crystal & symmetry & case & method & result \\
\hline
magnesium lanthanum ruthenium germanide MgLaRu$_{2}$Ge$_{2}$ & P4mm, no. 99 & copper replacing ruthenium, 1 in every 8 substituted & PBEsol & density of states within about 0.4 eV of the Fermi energy 0.535 states/eV per atom \\
ScSbSeTe2 & C2/m & - & LDA & density of states within about 0.4 eV of the Fermi energy 0.207 states/eV per atom \\
titanium niobium silicide TiNbSi$_{4}$ & C2/m, no. 12 & tungsten replacing niobium, x_W = 25% & r²SCAN+rVV10 & density of states within about 0.4 eV of the Fermi energy 0.394 states/eV per atom \\
W$_{2}$V$_{2}$S$_{7}$Se & P3m1, no. 156 & arsenic replacing sulfur (site 6 of 7), 1 in every 21 substituted & MS-PBEl & density of states within about 0.4 eV of the Fermi energy 0.240 states/eV per atom; spin polarisation near the Fermi level 6.79 %; net spin magnetic moment per cell 5.007 Bohr magnetons; largest atomic spin magnetic moment 1.051 Bohr magnetons \\